Calculations on the AlHCl₂* → AlHCl* + Cl* step on the (101) face of Al/Cu-terminated θ-CuAl₂ with rev-vdW-DF2 (remark: this method puts whole depositions too far uphill) yield a reaction energy (each species adsorbed separately) of -0.04 eV. Calculations on the gas-phase dissociative electron attachment e⁻ + MgCl(NEtMe) → Mg(NEtMe)⁻ + Cl with ωB97M-V//ωB97X-D3(BJ) (remark: not checked against measurements) yield a thermochemical threshold energy at 0 K of 3.80 eV. With HSE06-D3(BJ)//r2SCAN+rVV10, we obtain for the reaction O-H* + SnMe(NMe2)3 → O-SnMe(NMe2)2* + HNMe2 (first ligand exchange) on rutile SnO₂(110), hydroxylated with 4.7 terminal OH/nm² and 4.7 bridging OH/nm² (surface supercell of 1.29 nm²) (remark: r2SCAN+rVV10 missed its lab check on barriers; no saddle was found; sensitive to the slab's thickness; the barrier from the intact adsorbed state is unknown) an overall barrier (largest rise from any state to a later one, desorption included) of 0.54 eV. Calculations on B on Si's site with added H near the interface of nitrided SiO2 on 4H-SiC(11-20) (1.9 Å deep in the 4H-SiC, measured from interface 1) with r2SCAN (remark: one site in one model; this method missed its lab check) yield a N-H bond length (charge state 0) of 1.024 Å, a harmonic N-H stretch wavenumber (charge state 0) of 3397 cm-1, an anharmonic N-H stretch wavenumber (charge state 0) of 3250 cm-1, a harmonic N-D stretch wavenumber (charge state 0) of 2482 cm-1 and an anharmonic N-D stretch wavenumber (charge state 0) of 2403 cm-1. Calculations on a Ga atom (bonded to 4 O; to 5 O without the defect; 2.63 Å from the defect) at an O vacancy (charge +2; the missing O was bonded to 2 Ga and 1 Zn; nearest metals Zn at 1.6 Å, Ga at 2.2 Å, Ga at 2.6 Å, Zn at 3.2 Å and Ga at 3.3 Å) in amorphous ternary oxide containing gallium and zinc in a mole ratio of 1 to 1 with r2SCAN (remark: such values missed their lab check; a learned potential made the glass; includes a lasting rearrangement of the glass) yield a quadrupole coupling C_Q of ⁷¹Ga of 15.2 MHz and a field-gradient asymmetry η of 0.67. Calculations on Sc adatom on a free-standing 1T-PtS₂ monolayer with a nearest-neighbour S divacancy across the layer, one vacancy in the top and one in the bottom face with rev-vdW-DF2 on r2SCAN+rVV10 geometries (remark: not checked against measurements; the empty opening is metastable; leaving the opening costs more; a lower state that displaces an atom of the sheet isn't counted) yield a barrier to pass through the sheet from its deepest site of 0.69 eV. With PBEsol (partly with r2SCAN force constants) + T-matrix, we obtain for As on Ga's site in wurtzite GaN (space group P63mc) (neutral) (remark: not checked against measurements) a lowest resonant phonon-scattering frequency (sharp or broad, from the scattering phase shifts) of 3.3 THz. With PBE0-D3(BJ)/SMD//B3LYP-D4, we obtain for the aqueous oxidation of the Si-Ge bond of SiH2(GeH3)-GeH3 (a cluster model of SiGe) by H2O2 (6 further explicit waters, etchant at 1 mol/L, multistep oxidation) (remark: this method missed its lab check) a Gibbs energy of the reactant complex relative to the separated reactants (25 °C) of 28.3 kJ/mol, a Gibbs energy of the intermediate relative to the separated reactants (adduct, 25 °C) of 86.0 kJ/mol and a Gibbs energy of the second transition state relative to the separated reactants (Ge-O forms, Si-Ge breaks, O-O breaks and 3 H transfers, 25 °C) of 109.0 kJ/mol.